With rSCAN, we obtain for the neutral Nb self-interstitial in NbMoGe₄ (Pmc2₁) (24-atom supercell, referenced to the pure elements) (remark: doubtful: it includes the strain energy of another functional's geometry) a formation energy of 3.86 eV.

With PBE, we obtain for a neutral As-on-Al antisite (site 2 of 3) in Ga2Al3AsSb4 (Cm) (30-atom cell, from the pure elements) (remark: doubtful: it includes the strain energy of another functional's geometry) a formation energy of 1.54 eV.